[DFT (LDA)] SrCuOS in No. 6, uniaxially strained by -3% along [100], zero transverse strain (remark: doubtful): strain energy = 4.809 meV/atom